1. O interstitial defect in the vicinity of the monoclinic HfO2(001)/a-SiO2 interface, 0.3 Å into the monoclinic HfO2 from interface 2, bonded to 2 Si at charge +2, bonded to 2 Si at charge -2: TASK (remark: one site in one model; a metastable level in HSE06; the defect moves or rebonds away from this site; the same calculation in HSE06 missed its lab check) transition level above valence band of monoclinic HfO2 (0/-1) 2.06 eV, transition level above valence band of monoclinic HfO2 (-1/-2) 1.46 eV